Simulation summary

Q: What does r2SCAN give for the (100) LaNi₂In surface (Pmma) (LaNiIn termination above Ni and, on the other side, Ni termination above LaNiIn)?
A: The mean surface energy is 1.22 J/m² and the mean tensile surface stress averaged over directions is 0.9 N/m.

Q: What does r2SCAN with HSE06 band edges give for the point defect Co(Zn) in indium gallium zinc oxide (R3m)?
A: The unpaired electrons (charge +2) is 5, the unpaired electrons (charge +1) is 4 and the unpaired electrons (charge 0) is 3.

Task: estimate the r2SCAN result for the point defect V(Cu)⁰ in UCu₄Al₈ (I4/mmm) (Cu-rich).
Answer: unrelaxed formation energy 1.15 eV and change of net moment 0.0 μB

Task: estimate the r2SCAN result for the (010) Fe₃Al₂Si₄ surface (Cmcm) (Si termination above 2 Al).
Answer: work function 3.90 eV

Q: What does r2SCAN with HSE06 band edges give for the point defect In(Cd) in CdZnS₂ (Pmc2₁) (in the growth that favours it most) (remark: further charges may be stable)?
A: The formation energy with Fermi level at valence band top (charge +1) is -1.61 eV and the formation energy with Fermi level at valence band top (charge -1) is 3.79 eV.

Q: What does r2SCAN+rVV10 with HSE06 band edges give for the point defect V(Y) in yttrium sesquitelluride (R3̄m) (remark: further charges may be stable)?
A: The unpaired electrons (charge +1) is 0.00, the unpaired electrons (charge -2) is 1 and the unpaired electrons (charge -3) is 0.00.

Task: estimate the r2SCAN result for a nearest-neighbor B(Si)–C(Si) pair in α-quartz silicon dioxide.
Answer: binding energy (positive if they attract) (B_Si(0) + C_Si(0) → B_Si–C_Si(0)) 0.99 eV and binding energy (positive if they attract) (B_Si(-1) + C_Si(0) → B_Si–C_Si(-1)) -0.13 eV

Task: estimate the r2SCAN with HSE06 band edges result for N on S's site in Ca5SeS4 (C2/m) (site 4i at 0.2 0 0.3).
Answer: unpaired electrons (charge +2) 1, unpaired electrons (charge 0) 1 and unpaired electrons (charge -1) 0.00

Task: estimate the r2SCAN with HSE06 band edges result for Cu vacancy in AgCuGa2Se4 (I-4) (in the growth that favours it most).
Answer: formation energy with Fermi level in mid gap -0.22 eV

Q: What does r2SCAN+rVV10 with HSE06 band edges give for Cd on B's site in h-BN (P63/mmc) (remark: further charges may be stable)?
A: The unpaired electrons (charge +1) is 2, the unpaired electrons (charge 0) is 1 and the unpaired electrons (charge -1) is 0.00.

Q: What does r2SCAN+rVV10 give for indium oxychloride (Pmmn)?
A: The layer thickness between outermost nuclei is 5.60 Å, the layer spacing in the crystal is 8.06 Å and the shortest contact between layers is 3.66 Å.

Q: What does r2SCAN with HSE06 band edges give for the point defect V(Ca) in CaZnO₂ (Pna2₁)?
A: The emission width at 300 K (electron capture at charge -1) is 0.56 eV.

Q: What does r2SCAN give for the point defect V(Mo)⁰ in kappa-phase Zr₉Mo₄O₃ (site 2a at 0 0 0, Mo-rich)?
A: The unrelaxed formation energy is 3.35 eV and the change of net moment is 0.0 μB.

Task: estimate the r2SCAN with HSE06 band edges result for the point defect Oᵢ in wollastonite-2M (calcium metasilicate) (in the growth that favours it most).
Answer: formation energy with Fermi level in mid gap 2.12 eV

Q: What does r2SCAN give for the (010) surface of WMoO6 (Amm2) (ending in half a plane of O over WMoO2)?
A: The outer atoms move out from slab middle (O) is -0.05 Å.

Task: estimate the r2SCAN with HSE06 band edges result for Mg on La's site in La3CoWO6S3 (P63/m) (remark: further charges may be stable).
Answer: emission width at 300 K (electron capture at charge 0) 0.37 eV